MS1 run on tetragonal URhGa5 (P4/mmm) finished: DOS near EF (about ±0.2 eV) = 0.584 states/eV per atom
rVV10 run on TaS2 (P42/mnm) finished: DOS near EF (about ±0.2 eV) = 0.497 states/eV per atom
optB88-vdW run on hexagonal Nb4ZnAlC2 (P-6m2) finished: DOS near EF (about ±0.2 eV) = 0.482 states/eV per atom
r²SCAN run on tetragonal Sr2Pt4AgSb3 (P-4m2), uniaxial strain ∥ [001]: -4.5% finished: DOS near EF (about ±0.2 eV) = 0.362 states/eV per atom, uniaxial stress σ (positive in tension) = -3.234 GPa